DFT results

Task: estimate the r²SCAN+rVV10 result for HNMe2 adsorbed on zinc-blende ZnS(110), with one H2S for each top Zn, a third of them split into SH and H (molecular adsorption, coverage 0.82 nm⁻²) (remark: the surface is metastable, as it has a lower form; at best metastable, as a reacted form is lower in r2SCAN+rVV10).
Answer: length of the shortest N-H···S H-bond, measured from the adsorbate H atom to the acceptor 2.62 Å